Calculated properties

hybrid DFT (HSE06) predicts that Ir incorporated on the Ca sublattice (Ir_Ca) in monoclinic CaGe2O5 (1 out of 4) has a calculated largest gap near E_F of 2.240 eV, a calculated electronic gap between occupied and empty levels of 2.240 eV, a total spin magnetic moment of the cell of 1 μ_B and a maximum local spin moment of 0.614 μ_B. DFT (PBEsol) gives the (110) surface of SnGe2Se2Te (Cmc21) (5.7 Å film) an electron affinity of 3.49 eV. hybrid DFT (HSE06) gives Na3InCl6 (sodium indium chloride) (R-3, #148) a cell parameter a of 7.052 Å and a c of 17.92 Å. DFT (r2SCAN) gives A15 Ta3Au a cell parameter a of 5.209 Å. In the lab, it shows a = 5.224 Å (A15). DFT (PBEsol) predicts that ordered Ta0.25Nb0.75Au2 (Immm, #71) has a mean atomic volume of 16.8 Å^3/atom. hybrid DFT (HSE06) predicts that a (11-20) slab of NaCuBrI (P3m1, #156) (film 10.8 angstroms in thickness) has an E_surf of 0.09 J/m². GAM gives the (11-20) surface of YNi4ZnSn2 (R-3m) (10.5 Å film) a density of states within about 0.2 eV of the Fermi energy of 0.620 states/eV per atom. DFT-LDA gives a 2D form of CdSbO2F (P2_1/m, #11) (1-layer-thick film) a calculated lowest direct bandgap of 2.414 eV. DFT (PBEsol) predicts that neutral antisite Ag on the Pd sublattice (Ag_Pd) in Sr-Pd-Ag compound SrPdAg4 (F-43m, #216) (vs. pure elements, 24 atoms/cell) has a defect formation energy of -0.07 eV. MACE-MPA-0 (machine-learned potential) gives Re incorporated on the Sr sublattice (Re_Sr) in tetragonal strontium hafnium oxide (1 out of 6) a substitution energy E_sub of 10.21 eV. DFT (PBEsol) predicts that a (100) slab of ordered Hg0.6Zn0.4Te (I-4m2, #119) (film 8.9 angstroms in thickness) has an E_surf of 0.22 J/m². DFT (r2SCAN) gives Ba2CuAg3O4 (barium copper silver oxide) (C2/m, #12) a mean atomic volume of 18.0 Å^3/atom. hybrid DFT (HSE06) predicts that Na5H4F (C2/m, #12) has a cell parameter a of 11.18 Å, a cell parameter along the b axis of 3.370 Å, a c of 8.257 Å, a theoretical density of 1.694 g/cm³, an average nearest-neighbor distance ⟨d_NN⟩ of 2.365 Å and an angle between the a and c axes of the conventional cell of 119.6 °. HSE12 predicts that a (001) slab of Au-Cu-Sn compound Au2CuSn4 (C2/m, #12) (film 5.9 angstroms in thickness) has a calculated band gap of 0.00 eV. LDA+U predicts that Ca2MnBr6 (calcium manganese bromide) (C2/m, #12) (remark: doubtful) has an electron effective mass of 1.23 m₀. PET-MAD-S 1.6 (machine-learned potential) gives a (11-20) slab of LaAlSi2 (lanthanum aluminum silicide) (P-3m1, #164) (film 10.4 angstroms in thickness) an E_surf of 1.00 J/m². SevenNet-0 (machine-learned potential) predicts that a (110) slab of Fe-Zn-Ga compound Fe4ZnGa (C2/m, #12) (film 7.0 angstroms in thickness) (remark: doubtful) has an E_surf of 0.86 J/m². DFT (r2SCAN) gives lutetium scandium oxide (LuScO3) (P6_3/mmc, #194) an enthalpy of formation of -3.84 eV atom⁻¹. HISS predicts that a (100) slab of CaMgSb (calcium magnesium antimonide) (I4/mmm, #139) (film 6.6 angstroms in thickness) has a calculated band gap of 0.00 eV. DFT (PBEsol) predicts that a (110) slab of tetragonal molybdenum(IV) oxide (film 9.8 angstroms in thickness) has a density of states within about 0.2 eV of the Fermi energy of 0.726 states/eV per atom, a spin polarization near E_F of 11.16 % and a maximum local spin moment of 1.017 μ_B. PET-OMat-S (machine-learned potential) gives GeSe (Imm2) an enthalpy of formation of -0.19 eV atom⁻¹. As measured, GeSe (Pnma) has a formation enthalpy of -50.3 kJ/mol, or -0.261 eV/atom (298.15 K, fluorine combustion calorimetry). DFT (PBEsol) predicts that Hg2Zn2S3Se (Cm) has an enthalpy of formation of -0.47 eV atom⁻¹. r2SCAN+rVV10 gives Sc incorporated on the Bi sublattice (Sc_Bi) in kawazulite (Bi2Te2Se) (1 out of 14) a cell parameter a of 4.288 Å, a c of 30.92 Å, an average of the 6 shortest interatomic distances from the doping site of 2.868 Å and a ΔV/V (per-atom volumes) of -0.956 %. hybrid DFT (HSE06) gives the neutral N interstitial (N_i) in La3PSe2 (P-3m1, #164) (vs. pure elements, 24 atoms/cell) (remark: doubtful: it includes the strain energy of another functional's geometry) a defect formation energy of -0.78 eV.